Crystal & Symmetry & Functional & Result \\
\hline
AlAuMg(001) & P4/nmm, #129 & r²SCAN & work function 3.57 eV \\
ordered LaGa$_{0.5}$Al$_{0.5}$O$_{3}$ & R$\bar{3}$, #148 & HSE06 & formation energy -3.12 eV per atom \\